Calculated properties

Q: What does an optimally tuned hybrid with spin-orbit coupling give for beta-cadmium(II) oxalate?
A: The calculated band gap is 6.7 eV.

Task: estimate the HSEsol result for CdSnGeAsP (P1).
Answer: calculated band gap 0.6 eV

Q: What does r2SCAN give for a (110)-oriented surface of Sr2Sn3O8 (C2/m)?
A: The surface energy is 1.1 J/m².

Q: What does DD-r²SCANH with spin-orbit coupling give for K2PdS2 (Immm)?
A: The calculated band gap is 2.7 eV.

Q: What does r²SCAN+rVV10 give for Ba4GaI3 (C2/m)?
A: The net moment is 0.0 μB per atom.

Q: What does strained cells' levels (r²SCAN, without spin-orbit coupling) give for Zn3Se2S (Cc)?
A: The holes' deformation potential is 2.1 eV.

Task: estimate the r²SCAN+rVV10 result for CaIn (Pm-3m).
Answer: volume 28 Å³ per atom

Task: estimate the r2SCAN result for Y2NiZnSi2 (P-6m2) (spin-orbit: if heavy).
Answer: phonon-limited resistivity at 300 K along the best direction in r2SCAN, with any correction for spin-orbit coupling 57.31 μΩ cm, ratio of the highest to the lowest resistivity by direction in r2SCAN, with any correction for spin-orbit coupling 2.40, phonon-limited resistivity at 77 K by Ziman's formula in r2SCAN, with any correction for spin-orbit coupling 11.00 μΩ cm, rise of the phonon-limited resistivity with temperature at 300 K in r2SCAN, with any correction for spin-orbit coupling 0.367 % per K, Drude lifetime of the electrons at 300 K in r2SCAN, with any correction for spin-orbit coupling 7.6 fs and plasma energy in r2SCAN, with any correction for spin-orbit coupling 3.01 eV